Simulation summary

compound	symmetry	case	theory	result	expt.
GdCo5	P6/mmm	-	r²SCAN	maximum local moment m_max 7.30 Bohr magnetons; saturation magnetization 0.10 T; magnitude of the spin polarisation of the Fermi-level density of states 80 %; ferromagnetic stabilization energy relative to the lowest competing magnetic order -63 meV per magnetic atom	saturation magnetisation = 0.363 T (CaCu5 type)
MgTi2O4	Cmcm	-	r²SCAN	mean atomic volume 10 Å3/atom	-
CHN2Se2	P21/m	-	r2SCAN+D4	theoretical density 3.38 g/cc; energy relative to competing phases 435 meV/atom	-
Mn3Pd2F10	Pnnm	-	r2SCAN+U	mean atomic volume 13 Å3/atom	-
Hg2PCl2	C2/m	-	r2SCAN+rVV10	net spin moment 0.0 Bohr magnetons per atom	-
FeB-type MnB	Pnma	-	r²SCAN	theoretical density 6.56 g/cc; cohesive energy 5.18 eV atom⁻¹; N(E_F) 0.193 per eV per atom	density = 6.45 g/cm³ (orthorhombic, 298 K)
RbNiO2	I-42d	-	r2SCAN+rVV10	theoretical density 4.68 g/cc; energy relative to competing phases 80 meV/atom; cohesive energy 4.15 eV atom⁻¹	-
cobalt(III) fluoride (CoF3)	I4/mcm	-	r2SCAN+U	theoretical density 3.49 g/cc	CoF3 (phase not stated): density = 3.88 g/cm³ (hexagonal crystals)
Li2MgTiO4	P4/nmm	metal: Li	r²SCAN	reduction limit V_red (vs. Li) 0.31 V; Li capacity of the first reduction step 71 mAh/g; oxidation potential vs. Li metal 3.48 V; gravimetric capacity from lithium released in the initial oxidation step 357 mAh/g	-
Rh3InPbS2	R-3m	-	r²SCAN	net spin moment 0.0 Bohr magnetons per atom	-
Hg3Te2Se	P31	-	r2SCAN+rVV10	computed band gap 0.8 eV	-
SnWO4	I41/amd	-	r²SCAN	theoretical density 6.12 g/cc; energy relative to competing phases 129 meV/atom; cohesive energy 5.66 eV atom⁻¹	-